HSE run on zirconia (ZrO2) [C2/m, No. 12] finished: average bond length from Zr to its 6 closest atoms = 2.116 Å
r2SCAN+D3(BJ) run on ZrMo3S4Se2Te2 [P1, No. 1] finished: average bond length from Zr to its 6 closest atoms = 2.617 Å
r²SCAN run on Zr3PbO8 [C222] finished: average bond length from Zr to its 6 closest atoms = 2.105 Å
r²SCAN run on Zr3SnO8 [Immm] finished: average bond length from Zr to its 6 closest atoms = 2.106 Å